Computed values

Crystal  Space group  System  Method  Remark  Result
alpha-aluminum oxide  -  Sb(Al), net magnetization 1 μB (q = -1), 0 μB (q = -2)  r2SCAN  this method missed its lab check  (−1/−2) thermodynamic transition level above the valence band edge 6.25 eV; (−1/−2) thermodynamic transition level below the conduction band edge 0.90 eV
IGZO (InGaZnO4)  P2/m  nearest-neighbor Vac(Zn)–Hf(In) pair, row-type Ga/Zn order, net charge -1, at the In position surrounded by 6 O between 2.17 and 2.23 Å away  r2SCAN  such values missed their lab check  initial-state O 1s core-level shift ΔE_B with respect to the perfect crystal for the atom at 1.3 Å from the defect centre -1.02 eV; initial-state O 1s core-level shift ΔE_B with respect to the perfect crystal for the atom at 1.5 Å from the defect centre -1.01 eV; initial-state O 1s core-level shift ΔE_B with respect to the perfect crystal for the atom at 2.7 Å from the defect centre -0.43 eV; initial-state O 1s core-level shift ΔE_B with respect to the perfect crystal for the atom at 2.8 Å from the defect centre -0.45 eV; initial-state chemical shift of the oxygen 1s binding energy, referenced to the perfect host, for the atom with the 3rd highest value among 3 distinct kinds located 3.1 Å from the centre of the defect -1.23 eV; O 1s BE shift vs. defect-free bulk in the initial-state approximation (single atom 3.1 Å from the defect centre, 2nd highest in value of 3 environments at this distance) -1.17 eV
scandium trialuminide (Al3Sc)  Pm-3m  Rh(Al)  r2SCAN  -  partial charge on rhodium from Bader analysis -2.35 e; Rh magnetic moment 0.0 μ_B; relaxation volume -2.9 Å³; shortest rhodium-aluminum distance 2.76 Å; shortest rhodium-scandium distance 2.95 Å
RuCpEt(CO)2 adsorbed on bare Cu2O(111)  -  non-dissociative adsorption, θ = 0.81 nm⁻²  r²SCAN+rVV10  not checked against measurements; the surface is metastable, as it has a lower form  adsorption energy (negative if bound) -1.45 eV
C2H2 adsorbed on bare Ir(111)  -  coverage 0.98 per nm², intact  rev-vdW-DF2  the same calculation in r2SCAN+rVV10 missed its lab check  adsorption energy (negative if bound) -2.92 eV
an extra O atom in amorphous Ta50C25N25  -  in one cell, at the highest saddle of the easiest endless path, with nearby atoms Ta 1.94, Ta 2.16, Ta 2.17 Å away, without zero-point energy  RPBE on rescaled r²SCAN geometries  not checked against measurements; a most stable site has a host atom moved to another place, and a lower one may have been missed; for H in metallic glasses such barriers are mostly above the measured ones; a learned potential made the glass  diffusion barrier 2.11 eV
Mo single atom on a free-standing 1H-MoTe2 monolayer with a single O-for-Te substitution in the top Te layer  -  adsorption from the upper side, 63 sheet atoms per supercell  r²SCAN+rVV10  -  HOMO level, with the atom-side vacuum level as zero -4.36 eV; lowest unoccupied level relative to vacuum on the atom side -3.80 eV
gas-phase reaction SiH3(OAc) → SiH3 + OAc  -  -  a collision-limit estimate on r²SCAN-D4//PBE0-D3(BJ)  not checked against measurements  log10 of the upper limit to the high-pressure-limit rate constant (s⁻¹) at 200 °C -28.2; log10 of the upper limit to the high-pressure-limit rate constant (s⁻¹) at 300 °C -20.0; log10 of the upper limit to the high-pressure-limit rate constant (s⁻¹) at 400 °C -14.2
titanium trialuminide (Al3Ti)  I4/mmm  (101)-oriented surface, outer planes as cut: Al/Al/Al/Ti at depths of 0.0/0.9/1.8/2.6 Å, axes: 3.8 × 3.8 × 8.6 Å  r²SCAN+rVV10//rev-vdW-DF2  not checked against measurements  work function φ 4.68 eV
monoclinic zirconium dioxide  -  Vac(Zr), lowest-energy structure taken separately for each charge  r2SCAN  not checked against measurements  relaxation volume for q = -4, E_F at the VBM 9.8 Å³; Ω_rel for q = -4 with E_F at the conduction-band minimum 9.3 Å³; change in formation energy per unit tensile biaxial strain in the (001) plane for charge state -4 with the Fermi level at the valence band maximum -272 meV/%; strain sensitivity of the charged-state formation energy at the VBM, q = -4, uniaxial tensile stress along [100], signed per unit tensile strain -182 meV/%
two-atom system of uncharged Be and Zn in free space  -  lowest electronic state found, head-on collision, vs. center-of-mass energy  scalar-relativistic MP2  not checked against measurements  apsis of the collision at 3000 eV 0.1814 Å
dimer-reconstructed Si(100)-(2×1) surface with each dimer atom capped by one H  -  etch step F2(g) → F (on a further Si and a further Si) + F (on its neighbour Si), with the surface's Si-Si parted (the first reaction of F2 near the Ge-Si dimer bond of (*Si)2(*SiH)GeH; Ge in place of the reacting Si atom), in-plane supercell area: 1.18 nm2  r²SCAN+rVV10  this method missed its lab check on barriers; another bond may react more easily; no saddle was found  transition-state energy relative to the initial state of the path 0.00 eV